In2PAs (P-4m2) was studied in DFT-PBEsol, where its stiffness matrix element C44 equals 37.95 GPa, its Poisson's ratio (Voigt–Reuss–Hill average) equals 0.293, its empirical Vickers hardness estimate equals 4.331 GPa, its polycrystalline longitudinal elastic wave velocity vl equals 4.335 km/s, its shear sound speed (polycrystalline) equals 2.347 km/s and its Debye temperature from elastic wave velocities equals 260.7 K.

Within GFN1-xTB (tight binding), SnSi5 (P3m1) (using the GeSi5 cell parameters) is found to have a stiffness matrix element C44 of 25.68 GPa.